Calculated properties

Task: estimate the SevenNet-0 (machine-learned potential) result for a neutral missing Bi atom (v_Bi) in Pd6ZnBi in P4/mmm (supercell size: 32 atoms, reference: pure elements).
Answer: formation energy 2.10 eV

Q: What does LDA give for a neutral missing Cl atom (v_Cl) in ZrCl2I2 in P2/c (supercell size: 30 atoms, reference: pure elements) (remark: doubtful: it includes the strain energy of another functional's geometry)?
A: The formation energy is 4.17 eV.

Task: estimate the HSE06 result for a neutral La-on-Rh antisite (site 2 of 3) in La2Rh4AuAs3 in P-4m2 (30-atom cell, from the pure elements) (remark: doubtful: it includes the strain energy of another functional's geometry).
Answer: formation energy 1.03 eV

Q: What does r²SCAN give for a neutral missing Sr atom (v_Sr) in Sr2Ru3O8 in C2/m (supercell size: 26 atoms, reference: pure elements) (remark: doubtful)?
A: The formation energy is 6.67 eV.

Q: What does LDA give for a neutral Cd self-interstitial (Cd_i) in Cd2OS in P3m1 (supercell size: 36 atoms, reference: pure elements) (remark: doubtful: it includes the strain energy of another functional's geometry)?
A: The formation energy is 0.67 eV.

Q: What does HSE06 give for neutral antisite In on the Au sublattice (In_Au) in AuInSb in F-43m (supercell size: 48 atoms, reference: pure elements) (remark: doubtful: it includes the strain energy of another functional's geometry)?
A: The formation energy is 0.74 eV.

Task: estimate the r²SCAN result for a neutral missing W atom (v_W) (site 2 of 2) in TaNbW2Co12 in P3m1 (supercell size: 48 atoms, reference: pure elements) (remark: doubtful: the cells may be in different spin or electronic states, so their differences needn't come from the stated change).
Answer: formation energy 1.55 eV

Q: What does HSE06 give for neutral antisite Ga on the Rh sublattice (Ga_Rh) (next to 4 Ga, 1 Ge and 8 Rh) in Rh5Ga2Ge in Pbam (supercell size: 32 atoms, reference: pure elements) (remark: doubtful: it includes the strain energy of another functional's geometry)?
A: The formation energy is -0.17 eV.